willemite-II Si3N4 (I-43d), at 4 GPa by GGA-PBEsol -> lattice parameter a 6.425 Å, density ρ 3.513 g/cm3, average distance from each atom to its closest neighbor 1.740 Å, shortest N–neighbor distance in the first coordination shell 1.740 Å, distance from nitrogen to the furthest atom in its first coordination sphere 1.740 Å, volume strain ε_V -1.480 % [experimental value: Si3N4 (amorphous) at ambient pressure: density = 3.1 g/cm³ (298 K)]
rhombohedral HgZnSTe (R3m), on the lattice of CdHgSTe by GGA-PBE -> wavenumber of the lowest-lying optical phonon at the Brillouin zone centre (negative if imaginary) 29.01 cm⁻¹